First-principles data

According to EAM (force field), D022 tantalum trialuminide (100) (film thickness 3.9 Å) has an E_surf of 1.14 J m⁻².
According to MACE-MPA-0 (machine-learned potential), orthorhombic KCO₂ (010) (Pbam, orthorhombic) (film thickness 5.5 Å) has an E_surf of 1.25 J m⁻².
According to PW91, anatase-type zirconium oxide (110) (film thickness 4.3 Å) (remark: doubtful: it includes the strain energy of another functional's geometry) has an E_surf of 1.65 J m⁻². Measurements on ZrO2 (monoclinic, P21/c) find a mean surface energy of 3.4 J/m² (surface enthalpy, anhydrous surface, averaged over facets, calorimetry on nanoparticles).
At the PBE level, FeSi-type ruthenium monosilicide (001) (film thickness 7.1 Å) shows an E_surf of 2.10 J m⁻².
At the LDA level, monoclinic SnGe₄STe₄ (010) (Cm, monoclinic) (film thickness 8.4 Å) (remark: doubtful: it includes the strain energy of another functional's geometry) shows an E_surf of 0.41 J m⁻².
According to PW91, the (11-20) surface of TaNbC2 (P-6m2) (7.6 Å film) (remark: doubtful: it includes the strain energy of another functional's geometry) has an E_surf of 2.45 J m⁻².
At the LDA level, the (11-20) surface of KBrF6 (R-3) (3.8 Å film) (remark: doubtful: it includes the strain energy of another functional's geometry) shows an E_surf of 0.17 J m⁻².
At the r2SCAN level, monoclinic Ni₂GeSi (100) (P2₁, monoclinic) (film thickness 13.6 Å) shows an E_surf of 0.56 J m⁻².